[RPBE] cobalt (space group P6₃/mmc), vanadium solute on a cobalt site at an edge ⟨a⟩ dislocation on the basal plane, Burgers vector 1/3⟨11-20⟩, line along ⟨1-100⟩, glide plane (0001), one defect per 8.7 Å of line (remark: the same calculation in r2SCAN missed its lab check in other metals): binding energy to the dislocation (positive if they attract) = 0.07 eV
[dielectric-dependent r2SCAN hybrid on r2SCAN geometries] silicon (space group Fd3̄m), B_i at the 90° Shockley partial, Burgers vector 1/6⟨112⟩, line along ⟨110⟩, glide plane (111), core structure: glide set, with the double-period reconstruction, one defect per 15.4 Å of line (remark: the same calculation in r2SCAN missed its lab check; the core shifts or is rebuilt, so it depends on the defects' spacing): binding energy to the dislocation (positive if they attract, Fermi level at mid-gap, charge 0 at the core and +1 in the bulk) = 2.11 eV
[RPBE on PBEsol geometries] copper (space group Fm3̄m), Bi solute substituting for Cu at the edge dislocation with Burgers vector 1/2⟨110⟩, Burgers vector 1/2⟨110⟩, line along ⟨112⟩, glide plane (111), one defect per 8.7 Å of line (remark: the same calculation in r2SCAN missed its lab check): binding energy to the dislocation (positive if they attract) = 0.65 eV
[DFT-PBEsol] tungsten (space group Im3̄m), W-site Al impurity at the mixed dislocation (b = 1/2⟨111⟩, character angle 71°), Burgers vector 1/2⟨111⟩, line along ⟨111⟩, glide plane (110), one defect per 8.2 Å of line (remark: the same calculation in r2SCAN missed its lab check): binding energy to the dislocation (positive if they attract) = 0.65 eV
[RPBE on PBEsol geometries] ruthenium (space group P6₃/mmc), scandium solute on a ruthenium site at an edge ⟨a⟩ dislocation on the basal plane, Burgers vector 1/3⟨11-20⟩, line along ⟨1-100⟩, glide plane (0001), one defect per 9.3 Å of line (remark: the same calculation in r2SCAN missed its lab check in other metals): binding energy to the dislocation (positive if they attract) = 1.94 eV
[RPBE on PBEsol geometries] molybdenum (space group Im3̄m), Si solute substituting for Mo at the screw dislocation with Burgers vector 1/2⟨111⟩, Burgers vector 1/2⟨111⟩, line along ⟨111⟩, one defect per 8.1 Å of line (remark: the same calculation in r2SCAN missed its lab check in other metals): binding energy to the dislocation (positive if they attract) = 0.56 eV
[HSE06 on r2SCAN geometries] gallium arsenide (space group F4̄3m), Mg_Ga at the Ga core of the perfect 60° dislocation, Burgers vector 1/2⟨110⟩, line along ⟨110⟩, glide plane (111), core structure: glide set, with a 5/7 ring and a single period, one defect per 16.0 Å of line (remark: the same calculation in r2SCAN missed its lab check in Si; includes the potential of a charged line, which depends on the cell): binding energy to the dislocation (positive if they attract, Fermi level 0.17 eV above the valence band) = 0.71 eV, binding energy to the dislocation (positive if they attract, Fermi level 1.08 eV above the valence band) = 0.70 eV
[dielectric-dependent r2SCAN hybrid on r2SCAN geometries] SiC (space group F-43m), O on C's site at the Si core of the 30° Shockley partial, Burgers vector 1/6⟨112⟩, line along ⟨110⟩, glide plane (111), core structure: glide set, with its core atoms paired along the line, one defect per 12.3 Å of line (remark: the same calculation in r2SCAN missed its lab check in Si): binding energy to the dislocation (positive if they attract, charge +2) = 0.48 eV
[dielectric-dependent r2SCAN hybrid on r2SCAN geometries] GaN (space group P63mc), S on N's site at the threading mixed (a+c) dislocation, Burgers vector 1/3⟨11-23⟩, line along [0001], glide plane (1-100), lowest core structure found, one defect per 10.4 Å of line (remark: the same calculation in r2SCAN missed its lab check in Si; may not be converged with the cell's size): binding energy to the dislocation (positive if they attract, charge +1) = 2.10 eV
[DFT-PBEsol] iridium (space group Fm3̄m), Os solute substituting for Ir at the edge dislocation with Burgers vector 1/2⟨110⟩, Burgers vector 1/2⟨110⟩, line along ⟨112⟩, glide plane (111), one defect per 9.4 Å of line (remark: the same calculation in r2SCAN missed its lab check in other metals): binding energy to the dislocation (positive if they attract) = 0.04 eV
[r2SCAN on PBEsol geometries] aluminum (space group Fm3̄m), B interstitial at the 60° 1/2⟨110⟩ dislocation, Burgers vector 1/2⟨110⟩, line along ⟨110⟩, glide plane (111), one defect per 8.5 Å of line (remark: this method missed its lab check): binding energy to the dislocation (positive if they attract) = 0.72 eV
[r2SCAN on PBEsol geometries] rhodium metal (space group Fm3̄m), substitutional Hf (Rh site) at the 1/2⟨110⟩ dislocation of 60° character, Burgers vector 1/2⟨110⟩, line along ⟨110⟩, glide plane (111), one defect per 8.0 Å of line (remark: this method missed its lab check in other metals): binding energy to the dislocation (positive if they attract) = 0.66 eV
[r2SCAN on PBEsol geometries] tantalum (space group Im3̄m), Cu solute substituting for Ta at the edge dislocation with Burgers vector 1/2⟨111⟩, Burgers vector 1/2⟨111⟩, line along ⟨112⟩, glide plane (110), one defect per 8.0 Å of line (remark: this method missed its lab check): binding energy to the dislocation (positive if they attract) = 0.78 eV
[HSE06 on r2SCAN geometries] carbon (space group Fd3̄m), C vacancy at the 60° perfect dislocation, Burgers vector 1/2⟨110⟩, line along ⟨110⟩, glide plane (111), core structure: glide set, with a 5/7 ring and its core atoms paired along the line, one defect per 10.1 Å of line (remark: the same calculation in r2SCAN missed its lab check in Si): binding energy to the dislocation (positive if they attract, Fermi level 0.05 eV above the valence band) = 4.16 eV, binding energy to the dislocation (positive if they attract, Fermi level 4.3 eV above the valence band) = 3.65 eV
[DFT-r2SCAN] indium phosphide (space group F4̄3m), beryllium on the indium sublattice at the In-core 90° Shockley partial dislocation, Burgers vector 1/6⟨112⟩, line along ⟨110⟩, glide plane (111), core structure: glide set, with the double-period reconstruction, one defect per 16.7 Å of line (remark: this method missed its lab check in Si; includes the potential of a charged line, which depends on the cell): binding energy to the dislocation (positive if they attract, Fermi level 0.54 eV above the valence band) = 0.88 eV, binding energy to the dislocation (positive if they attract, Fermi level 1.03 eV above the valence band) = -0.07 eV
[dielectric-dependent r2SCAN hybrid on r2SCAN geometries] germanium (space group Fd3̄m), Sn_Ge at the perfect screw dislocation, Burgers vector 1/2⟨110⟩, line along ⟨110⟩, core structure: glide set, reconstructed with a double period, one defect per 16.1 Å of line (remark: the same calculation in r2SCAN missed its lab check in Si; an electronic state is unsure): binding energy to the dislocation (positive if they attract, charge 0) = 0.21 eV